Sb_S defect in a free-standing 2H-MoS2 monolayer
functional: HSE06
remark: a charge is only barely stable
ground-state charge for electron chemical potential at midgap: -1 e
highest stable charge state: 1 e
lower limit of the stable charge-state range: -1 e